Calculated properties

| compound | symmetry | system | method | remark | result |
|---|---|---|---|---|---|
| amorphous indium gallium oxide with an atomic In:Ga ratio of 2:1 | - | O atom (neighbours In at 2.02 Å (which has 5 O), In at 2.04 Å (5 O), In at 2.14 Å (6 O)), defect-free, quenched sample 6, 1 eV broadening, energy scale calibrated to ZnO's measured peak | r2SCAN with half a core hole | such values missed their lab check; a learned potential made the glass | O K-edge absorption onset at a cross section of 0.25 Mb 531.24 eV; intensity-weighted mean energy of the O K-edge absorption (528–548 eV) 538.53 eV; position of the 1st of 2 absorption peaks at the O K edge 533.0 eV; O K-edge NEXAFS peak energy (2nd peak out of 2) 538.6 eV |
| wurtzite AlN | P63mc | Zr on Al's site next to interstitial H, charge -1, spin 1/2, about Cs symmetry, nucleus: Al with 4 N at 1.83 to 1.91 Å, 5.31 Å from the atom with the most spin | HSE06 | the sign means little, as η is near 1 | aluminum-27 nuclear quadrupole coupling eQV_zz/h -3.73 MHz; nuclear quadrupole coupling asymmetry η 0.90 |
| reaction Ru(chd)* → Ru* + chd* on Al/Ru-terminated RuAl(110) | - | chd: 1,3-cyclohexadiene | harmonic transition-state theory on optB88-vdW//rev-vdW-DF2 | the same calculation in rev-vdW-DF2 missed its lab check on barriers | lg(k_fwd/s⁻¹) at 200 °C 3.2; lg(k_fwd/s⁻¹) at 300 °C 4.7; lg(k_fwd/s⁻¹) at 400 °C 5.8; log10 of the site-normalized backward rate constant in s⁻¹ at unit coverages, 300 °C 7.8 |
| GaInZnO4 | R3m, rhombohedral | Fe substituting for Zn, ordered model, charge +2, 4 unpaired electrons, no free-carrier scattering, 1e20 defects/cm³ | r2SCAN + T-matrix and Boltzmann transport | this method missed its lab check on dopants that give free carriers; the defect's scattering is probably a little low; leaves out scattering by the defect's spin or reorientation; the real, disordered material conducts heat much less well | c-axis lattice thermal conductivity κL at 300 K 15.4 W/mK |
| one fluorine atom introduced into the amorphous Ru72B28 structure | - | in one cell, at the highest saddle of the easiest endless path, with nearby atoms Ru 2.06, Ru 2.08, Ru 2.08, Ru 2.14, Ru 2.60 Å away | r2SCAN | a learned potential made the glass | AIM charge of F -0.72 e; estimated partial volume per F atom 11.3 Å3; largest displacement of any host atom (here B) 0.61 Å |
| Si(100) 2×1 with both atoms of every dimer bearing one I | - | etch step (*Si)2(*SiI)SiI + Cl(g) → (*Si)2SiICl + *SiI• (Cl• breaking the Si-Si dimer bond), 1.18 nm² cell | HSE06-D3(BJ)//r2SCAN+rVV10 with a ωB97M-V cluster correction | not checked against measurements; includes the strain of a crowded layer; without the halogen atom's spin-orbit coupling | E_ads before reaction (negative = bound) -0.60 eV |
| GaP | - | complex of a vacant P site and interstitial H, charge +1, spin 1/2, about Cs symmetry, nucleus: Ga with 4 P at 2.36 Å, 3.86 Å from the atom with the most spin | HSE06 | this charge is never the stable one; the isotropic part lacks core polarization | gallium-69 hyperfine parameter along the principal axis of weakest coupling 81.6 MHz; ⁶⁹Ga A-tensor eigenvalue of intermediate magnitude 83.3 MHz; principal value of A(⁶⁹Ga) with the greatest magnitude 98.4 MHz |
| Al2SbAs | P-4m2, tetragonal | interstitial Cr, an ordered alloy | HSE06 | a lower state may be missing; a charge may not be stable; this method missed its lab check on levels | 300 K emission peak width (FWHM) for capture of a CBM electron by the +2 charge state 0.21 eV |
| thermal ALD of Ir on Ir(111) from Ir(CH2CHCH2)(CO)3, then NH3 | - | doses: 10 Pa for 2 s then 100 Pa for 10 s, with 5 s purges | a mean-field microkinetic model on rev-vdW-DF2 (worse than guessing on published processes) | this model missed its lab check; the model has no sink for the precursor's carbon, so any that stays limits growth; by-products leave only because the model's crowding weakens their binding; unlimited, CVD-like growth from an endless supply of gas, with solid C favoured | net Ir growth per cycle at 100 °C 2.8 atoms/nm²; net Ir growth per cycle at 300 °C 14 atoms/nm²; net Ir growth per cycle at 400 °C 1300 atoms/nm² |
| monoclinic ZrO2 | - | complex of Cl substituting for O and F substituting for O, charge -1, spin 1/2, on the O site with 3 Zr at a mean 2.09 Å and the O site with 3 Zr at a mean 2.09 Å, about C1 symmetry, nucleus: Cl with 4 Zr at 2.41 to 3.04 Å, 1 F at 2.64 Å and 3 O at 2.64 to 2.76 Å, part of the defect, 2.49 Å from the atom with the most spin | DD-PBE0 on HSE06 geometries | this charge is never the stable one | eQV_zz/h for ³⁵Cl 8.22 MHz; spin density integrated over the atom's Voronoi cell 0.013 electrons |
| Si(OSiH3)(SiH3)2-H + ClO⁻ reaction in water oxidizing the Si-H bond (cluster model of silicon's native oxide) | - | 3 further explicit waters, etchant at 1 mol/L, multistep oxidation | PBE0-D3(BJ)/SMD//B3LYP-D4 | this method missed its lab check; only the oxidant's O transfer was searched, and its Cl transfer may be much faster | ΔG‡ at 25 °C (maximum rise in G from the reactants or any prior minimum) 55.9 kJ/mol; log10 of the Eyring rate constant per bond (s⁻¹) at 25 °C and 1 M etchant 3.0 |
| amorphous In-Ga-Zn oxide (In:Ga:Zn = 3:2:1) | - | O atom (bonded to 4 In and 1 Zn at 2.20 to 2.40 Å), defect-free, quenched sample 3 | LAK on r2SCAN geometries | such values missed their lab check; a learned potential made the glass | ¹⁷O NMR quadrupolar coupling parameter C_Q -1.69 MHz |
| amorphous indium gallium oxide with an atomic In:Ga ratio of 3:1 | - | Ga atom (bonded to 5 O at 1.87 to 2.00 Å), defect-free, quenched sample 8 | r2SCAN with semicore states | such values missed their lab check; a learned potential made the glass | ⁷¹Ga quadrupolar coupling constant C_Q 24.8 MHz |
| *NH3 + *Cl → *NH2 + *HCl on the mixed Si/Ti-terminated Ti5Si3(0001) surface | - | - | rev-vdW-DF2 | the program warned about an electronic state | N-H bond length in the transition state (breaking bond) 2.08 Å; H-Cl bond length in the transition state (forming bond) 1.31 Å; imaginary frequency of the transition state (magnitude, rigid slab) 405 cm⁻¹; q_Bader(ads) at the TS -0.71 e; ZPE(TS) − ZPE(reactant state) -0.20 eV |
| pristine monoclinic HfO2(-111) | - | N atom (bonded to H, C and Si, and to Hf of the surface; donating an H bond to O; one of 2 alike) of intact adsorbed SiH2(NHtBu)2, coverage 0.76 per nm² | r2SCAN on r2SCAN+rVV10 geometries | at best metastable, as a reacted form is lower | Bader charge on N in the ground state -1.54 e; Bader charge of N with the core hole (hole charge included) -1.38 e; increase in the adsorbate's Bader electron population with the core hole (an overestimate of the charge transfer) 0.20; CLS_max − CLS_min for N 1s over like atoms (initial state) 0.34 eV |
| rhombohedral perovskite AlLaO3 | - | complex of Hf substituting for Al and Si substituting for Al, charge +2, atom: Hf with 6 O at 2.01 to 2.06 Å, part of the defect | r2SCAN ΔSCF | such values missed their lab check, which had only other elements; the frozen core may make Hf's shifts 10 to 20% too large | Hf 4f binding energy minus that of hafnium substituting for aluminum in charge state +1 0.21 eV; initial-state component of the Hf 4f XPS chemical shift, referenced to hafnium substituting for aluminum in the +1 charge state 0.22 eV; final-state contribution to the Hf 4f core-level shift relative to Hf on the Al site in charge state +1 -0.01 eV |
| solid Ru(C5Me5)(CO)2Cl | - | molecular crystal, space group P-1, 2 formula units per primitive cell, an ordered model of a disordered crystal | rev-vdW-DF2 | this method missed its lab check on differences between like compounds; probably too high, as the crystal has no thermal expansion or disorder | ΔS_sub(298 K, 1 bar) 221 J/(mol K) |
| reaction SiH3N(CH3)2* → N(CH3)2* + SiH3* on Si-terminated PtSi(011) (axes b < a < c) precovered with 5.1 F per nm² | - | 1.58 nm² cell | rev-vdW-DF2 | this method missed its lab check on clean surfaces' barriers; the surface itself rearranges; the layer rearranges into a higher form than its reference, and a lower one may exist; it binds differently on the clean surface | transition-state energy relative to that on the clean surface, both referenced to the gas phase 1.12 eV |
| single Co adatom on the Al_0.75Mo_0.25 top layer of Al(111) | - | - | transition-state theory on RPBE with PBEsol's prefactor | not checked against measurements; the adatom is metastable, as it's lower once it enters or rearranges the surface; the adatom is partly embedded, or the surface buckles under it; functionals disagree on its spin; the added element's arrangement is assumed; the prefactor is assumed, and may be tenfold off | atomic exchange rate per path, adatom with surface atom, at 25 °C 2.3e+08 s⁻¹; atomic exchange rate per path, adatom with surface atom, at 100 °C 1.8e+09 s⁻¹; atomic exchange rate per path, adatom with surface atom, at 250 °C 1.8e+10 s⁻¹; atomic exchange rate per path, adatom with surface atom, at 400 °C 6.7e+10 s⁻¹ |
| ZnMgSe2 | P-4m2, tetragonal | interstitial Cr, an ordered alloy, in the growth that favours it most, with chemical potentials relative to the elements of 0 eV for Cr | r2SCAN+rVV10 with HSE06 band edges | a lower state may be missing; an unsure finite-size correction; not checked against measurements | ΔEf(q = +3) with the Fermi energy at the VBM -0.88 eV |
| dissociation of adsorbed HCOOH to adsorbed HCO and OH on the Mo(321) surface with CO preadsorbed at a coverage of 9.0 nm⁻² | - | 1.11 nm² cell | harmonic transition-state theory on RPBE//rev-vdW-DF2 | the layer rearranges into a higher form than its reference, and a lower one may exist; the layer has a lower arrangement that the search missed; the barrier may be too high, as the path starts above the reactants' lowest state; the search may have missed a lower arrangement of the layer | log10 of the site-normalized backward rate constant in s⁻¹ at unit coverages, 300 °C 1.7 |
| the first transition state in the aqueous cleavage of the Si-O bond of Si(CH3)2(OH)-OSiH3 (a cluster model of a low-k organosilicate) by H2PO4⁻ | - | 3 further explicit waters, etchant at 1 mol/L, associative path; at this point: Si-O forms and H transfer | B3LYP-D4/C-PCM | - | silicon–oxygen separation along the bond to the leaving group 1.802 Å; magnitude of the unstable-mode frequency 211 cm⁻¹; d(Si–O) of the forming bond 1.892 Å; angle between the forming bond and the leaving-group bond 168 degrees |
| regular Si-Si bond with added N near the SiO2/Si(001) interface (model 3) | - | 1.6 Å into the Si from interface 1 | HISS | one site in one model; a metastable level in HSE06; its rebonding leaves an atom further out short of a bond; the same calculation in HSE06 missed its lab check | defect level (0/-1) above EV of silicon 0.99 eV |
| H-covered Ge(001)-2×1 | - | reaction GeH3(g) + H* → GeH4(g) (abstraction by a radical) at a surface Ge atom, 2.56 nm² cell | r2SCAN+rVV10 | - | ZPE correction to the adsorption energy of the unreacted adsorbed state 0.04 eV; ΔE_ZPE of the overall reaction, from separated reactants to separated products 0.06 eV |